Simulation summary

With r2SCAN+rVV10, we obtain for Tl$_{2}$Pt$_{3}$Sb (P6/mmm) a volume of 21.8 Å³ per atom.

With r2SCAN+rVV10, we obtain for AsS$_{2}$ (P2$_{1}$) a ρ of 3.39 g cm⁻³, an energy relative to the most stable decomposition products of 18 meV atom⁻¹ and a cohesive energy of 3.20 eV/atom.

Calculations on Al$_{4}$Be$_{16}$Rh$_{3}$Fe (P$\bar{4}$3m) with DFT-r2SCAN yield an electrical resistivity due to phonon scattering at 300 K in the direction of highest conductivity, calculated with r²SCAN of 24.17 μΩ-cm, a maximum-to-minimum directional resistivity ratio from the r²SCAN functional of 1.00, a phonon contribution to the resistivity at 77 K (Ziman formula, r2SCAN meta-GGA) of 1.03 μΩ-cm, a temperature coefficient of resistivity (TCR) due to electron-phonon scattering at 300 K of 0.534 % per K, an electron transport lifetime τ$_{tr}$ at 300 K (Drude model, r2SCAN) of 27.7 fs and a r2SCAN plasma frequency of 2.70 eV.

With DFT-r2SCAN, we obtain for santarosaite (CuB2O4) an incompressibility of 190 GPa.

With DFT-PBEsol, we obtain for Ru$_{2}$Ta$_{3}$ (R$\bar{3}$m) an E$_{form}$ of -0.28 eV/atom.

Calculations on vigezzite (Nb$_{2}$CaO$_{6}$) with DFT-r2SCAN yield an optical dielectric constant of 5.00, a lowest zone-center optical phonon frequency of -38 cm-1 and a highest Γ-point phonon frequency including LO–TO splitting of 874 cm-1.

Calculations on NiPS (Pbcn) (temperature: 300, mass of: Ni, mass: 106.4) with Boltzmann equation in r2SCAN+rVV10, with Ni's mass set to 106.4 yield an off-diagonal share of the phonon thermal conductivity at 300 K from r2SCAN Boltzmann transport with one atomic species assigned a different mass of 0.64 %, a four-phonon scattering fraction for heat-carrying modes at 300 K from the Boltzmann transport equation with r2SCAN and an altered atomic mass for one element of 5.6 %, a mean free path Λ$_{50}$ at which the normalized cumulative κ$_{lat}$ reaches 0.5 (r²SCAN BTE, one element's mass modified, T = 300 K) of 100.0 nm, a κ$_{ph}$,a (300 K, r2SCAN BTE, modified mass for one atomic species) of 1.35 W/(m·K), a b-direction κ$_{ph}$ at 300 K from the Peierls–Boltzmann equation at the r²SCAN level, with one element assigned a different atomic mass of 23.52 W/(m·K) and a phonon thermal conductivity in the c direction at 300 K from the BTE with r2SCAN force constants and one element assigned a different mass of 27.01 W/(m·K).

Calculations on Lu3Al5O12 (Ia-3d) with PBE0 yield a calculated lowest direct bandgap of 7.39 eV, a calculated electronic band gap E$_{g}$ with SOC included of 7.37 eV, a ρ of 6.71 g cm⁻³ and an energy relative to the most stable decomposition products of -27 meV atom⁻¹. Experimentally, it has a band gap of 7.0 eV (garnet) and a density of 6.7 g/cm³ (garnet, synthetic, specific gravity).

Calculations on Bi$_{3}$S$_{4}$ (R$\bar{3}$m) with r2SCAN+D4, from the Fermi surface yield a mean plasma frequency of 2.93 eV.

Calculations on Mn$_{2}$NiHgO$_{6}$ (Cmcm) with r2SCAN+DMFT at 600 K with no U on the anions yield a threshold energy hν for an absorption coefficient of 5 per μm (insulator, DMFT) of 1.8 eV, a DMFT-calculated solar absorptivity at a film thickness of 200 nm of 46 %, a DMFT absorption coefficient at 633 nm of 8.3 per μm, a 633 nm optical reflectivity within DMFT of 23 % and an energy gap of the paramagnetic state in the DFT+DMFT calculation of optical properties of 1.4 eV.

Calculations on clausthalite (PbSe) with DFT-HSE06 yield a m*$_{DOS}$,h (HSE06) of 0.16 m0, a valence band complexity factor N$_{v}$*K* from HSE06 of 3.0, a hole mass m$_{h}$ along the lowest-mass direction with the HSE06 hybrid functional of 0.07 m0, a HSE06-calculated hole mass m$_{h}$ along the highest-mass direction of 0.07 m0, a minimum vertical separation between the two highest valence bands near the VBM (HSE06) of 1.58 eV and an assured p-type complexity factor at the HSE06 level of 3.0.

Calculations on AlNbO3 (Pmn21) with DFT-HSE06 yield a calculated electronic band gap of 1.76 eV.